DFT (PBEsol) gives the rhombohedral ordered Ga0.6Al0.4Sb(11-20) surface (R3m, #160) (8.7 Å film) an avg. NN distance rNN of 2.647 angstrom, a vertical distance between the film's topmost and bottommost nuclei of 7.196 angstrom and a separation of the closest pair of atoms of 2.630 angstrom.

DFT (PBEsol) gives the (100) surface of TiIrSi2 (Pmn21) (7.8 Å film) an avg. NN distance rNN of 2.428 angstrom, a vertical distance between the film's topmost and bottommost nuclei of 6.219 angstrom and a separation of the closest pair of atoms of 2.298 angstrom.

DFT (PBEsol) gives the (100) surface of MnP-type PdSi (Pnma) (8.3 Å film) an avg. NN distance rNN of 2.399 angstrom, a vertical distance between the film's topmost and bottommost nuclei of 7.255 angstrom and a separation of the closest pair of atoms of 2.357 angstrom.

DFT (PBEsol) gives the rhombohedral titanium nickel silicide TiNiSi4(11-20) surface (R-3m, #166) (7.3 Å film) an avg. NN distance rNN of 2.322 angstrom, a vertical distance between the film's topmost and bottommost nuclei of 5.500 angstrom and a separation of the closest pair of atoms of 2.258 angstrom.

DFT (PBEsol) predicts that the (11-20) surface of CuPt-ordered Ga2AsSb (R3m) (6.2 Å film) has an avg. NN distance rNN of 2.507 angstrom, a vertical distance between the film's topmost and bottommost nuclei of 4.874 angstrom and a separation of the closest pair of atoms of 2.443 angstrom.

DFT (PBEsol) gives the rhombohedral iron palladium(11-20) surface (R-3m, #166) (6.7 Å film) an avg. NN distance rNN of 2.543 angstrom, a vertical distance between the film's topmost and bottommost nuclei of 5.347 angstrom and a separation of the closest pair of atoms of 2.440 angstrom.

DFT (PBE) gives the (11-20) surface of MgZnO2 (R3m) (8.2 Å film) an avg. NN distance rNN of 1.937 angstrom, a vertical distance between the film's topmost and bottommost nuclei of 6.552 angstrom and a separation of the closest pair of atoms of 1.867 angstrom.

DFT (PBEsol) predicts that the (11-20) surface of CdHgZn3S5 (R3m) (7.8 Å film) has an avg. NN distance rNN of 2.314 angstrom, a vertical distance between the film's topmost and bottommost nuclei of 6.764 angstrom and a separation of the closest pair of atoms of 2.239 angstrom.

DFT (PBEsol) predicts that the cubic cadmium oxide(110) surface (Fm-3m, #225) (8.3 Å film) has an avg. NN distance rNN of 2.276 angstrom, a vertical distance between the film's topmost and bottommost nuclei of 6.462 angstrom and a separation of the closest pair of atoms of 2.247 angstrom.

DFT (PBE) predicts that the trigonal magnesium cadmium oxide MgCd2O3(11-20) surface (P3m1, #156) (5.2 Å film) has an avg. NN distance rNN of 2.022 angstrom, a vertical distance between the film's topmost and bottommost nuclei of 3.708 angstrom and a separation of the closest pair of atoms of 1.890 angstrom.

PBE+D3(BJ) gives a sheet of WSSe (R3m) (4 layers) an avg. NN distance rNN of 2.453 angstrom, a distance between the outermost atomic planes of 21.87 angstrom and a mean interlayer d-spacing of 6.202 angstrom.

DFT (PBEsol) gives the C49 hafnium digermanide(001) surface (9.4 Å film) an avg. NN distance rNN of 2.639 angstrom, a vertical distance between the film's topmost and bottommost nuclei of 7.775 angstrom and a separation of the closest pair of atoms of 2.529 angstrom.

DFT (PBE) predicts that the aluminum nitride(10-10) surface (10.8 Å film) has an avg. NN distance rNN of 1.848 angstrom, a vertical distance between the film's topmost and bottommost nuclei of 8.937 angstrom and a separation of the closest pair of atoms of 1.774 angstrom.

DFT (PBE) gives the tetragonal CuBiOTe(100) surface (P4/nmm, #129) (8.1 Å film) an avg. NN distance rNN of 2.354 angstrom, a vertical distance between the film's topmost and bottommost nuclei of 6.314 angstrom and a separation of the closest pair of atoms of 2.134 angstrom.

r2SCAN meta-GGA predicts that the rhombohedral ordered Sn0.5Ge0.5S0.5Se0.5(11-20) surface (R3m, #160) (4.0 Å film) has an avg. NN distance rNN of 2.540 angstrom, a vertical distance between the film's topmost and bottommost nuclei of 2.120 angstrom and a separation of the closest pair of atoms of 2.520 angstrom.

DFT (PBEsol) predicts that the (001) surface of FeSb2 (Pnnm) (6.2 Å film) (remark: doubtful) has an avg. NN distance rNN of 2.440 angstrom, a vertical distance between the film's topmost and bottommost nuclei of 4.521 angstrom and a separation of the closest pair of atoms of 2.418 angstrom.